Calculated properties

Crystal	Case	Theory	Net spin on the atom (in its Voronoi cell) [electrons]
β-Si3N4	vacancy–Ti complex (VN–TiSi), charge 0, spin 1/2, on the N site with 3 Si at a mean 1.73 Å, about Cs symmetry, nucleus: Ti with 4 N at 1.91 to 2.75 Å, part of the defect and with the most spin	r2SCAN on HSE06 geometries	0.568